## C$_{2}$HN$_{3}$ (Cmc2$_{1}$)
DFT-r2SCAN results
⟨q$_{Bader}$⟩(C): 1.41 e
⟨q$_{Bader}$⟩(H): 0.48 e
⟨q$_{Bader}$⟩(N): -1.10 e

## PtIrNiTa (I$\bar{4}$m2)
DFT-r2SCAN results
principal EFG component V$_{zz}$ at the Ta site: -10.8 ×10²¹ V/m²
EFG asymmetry parameter η at the Ta site: 0.00
unsigned quadrupole coupling constant (QCC) of Ta: 831 MHz
position of the highest-frequency peak in the tantalum NQR spectrum: 178 MHz
principal EFG component V$_{zz}$ at the Ni site: -3.59 ×10²¹ V/m²
EFG asymmetry parameter η at the Ni site: 0.00

## Rh2AuZn3 (P4/mmm)
DFT-r2SCAN results
imaginary dielectric function ε$_{2}$ (interband only) at 0.5 eV: 46
imaginary dielectric function ε$_{2}$ (interband only) at 0.75 eV: 45
imaginary dielectric function ε$_{2}$ (interband only) at 1 eV: 33
imaginary dielectric function ε$_{2}$ (interband only) at 1.25 eV: 26
imaginary dielectric function ε$_{2}$ (interband only) at 1.5 eV: 25
imaginary dielectric function ε$_{2}$ (interband only) at 2 eV: 18

## TiPd9In2 (P4/mmm)
DFT-r2SCAN results
unsigned quadrupole coupling constant (QCC) of In: 18.7 MHz
position of the highest-frequency peak in the indium NQR spectrum: 3.11 MHz

## AlPt$_{9}$Hf$_{2}$ (P4/mmm)
DFT-r2SCAN results
imaginary dielectric function ε$_{2}$ (interband only) at 3 eV: 23
imaginary dielectric function ε$_{2}$ (interband only) at 5 eV: 11

## La2Ru2Ge2C (C2/m)
DFT-r2SCAN results
nearest-neighbour bond length d(Ru–C): 1.88 angstrom
nearest-neighbour bond length d(Ru–Ge): 2.47 angstrom
nearest-neighbour bond length d(La–C): 2.80 angstrom

## FeN2Se2 (C2/m)
r²SCAN+rVV10 results
formation energy: -0.15 eV/atom

## La3ZnN (Pnma)
r²SCAN+rVV10 results
formation energy: -0.82 eV/atom